| Crystal | Case | Method | Remark | Segregation energy relative to a substitutional site in bulk CuAl2 (negative = favorable segregation) [eV] |
|---|---|---|---|---|
| Ni_Al at the (112)[1-10] symmetric tilt grain boundary in θ-CuAl2 | substituting on the most open Al site, one solute atom per 0.83 nm² | r2SCAN meta-GGA | not checked against measurements | -0.36 |